Calculated properties

* Cd1 Pb1 S2 (#166): r2SCAN meta-GGA (remark: doubtful: it includes the strain energy of another functional's geometry) E_f -0.7 eV atom⁻¹
* Co1 O6 Sr2 Ti1 (#123): DFT (PBEsol) electronic density of states near the Fermi level (within about 0.2 eV) 0.409 states/eV per atom, spin polarization P close to the Fermi level -87.57 %, largest local spin magnetic moment μ_spin 1.221 Bohr magnetons
* Co1 F4 Ni1 (#140): r2SCAN meta-GGA largest local spin magnetic moment μ_spin 2.780 Bohr magnetons
* Ag3 Al2 Ni3 (#25): DFT-LDA computed energy band gap 0.0 eV
* Al1 Ga1 In2 S6 (#146): DFT (PBE) computed direct band gap 1.120 eV
* C2 Re5 Sc1 Sn2 (#139), on the lattice of ScMn5Sn2C2: r2SCAN meta-GGA electronic density of states near the Fermi level (within about 0.2 eV) 0.649 states/eV per atom
* Br2 Ge3 I4 (#164): DFT-LDA effective mass of electrons 0.44 m_0
* stannite Cu₂HgSiTe₄ (#121), -2.4% biaxial strain in the (001) plane: MACE-MPA-0 (machine-learned potential) ΔE vs. the undeformed cell 5.770 meV/atom, average of the two in-plane principal stresses (tension taken as positive) -1.342 GPa